Calculations on Na₃NbSe₄ (I4̄3m) with PBEsol yield a directional harmonic mean hole mass ⟨1/mh*⟩⁻¹ of 0.652 m0.